First-principles data

According to DFT-PBEsol, Cu2Bi2HfO4SeS in Cmcm (remark: doubtful: the cell and its end members may not have kept one structure) has a ΔE$_{mix}$ vs. I4/mmm Cu$_2$Bi$_2$HfO$_4$Se$_2$ and I4/mmm Cu$_2$Bi$_2$HfO$_4$S$_2$ of 3.315 meV per atom.

According to SevenNet-l3i5 (machine-learned potential), Cu$_4$Bi$_4$Hf$_2$O$_8$Se$_3$S in Amm2, No. 38 (remark: doubtful: the cell and its end members may not have kept one structure) has a ΔE$_{mix}$ vs. I4/mmm Cu$_2$Bi$_2$HfO$_4$Se$_2$ and I4/mmm Cu$_2$Bi$_2$HfO$_4$S$_2$ of 0.237 meV per atom.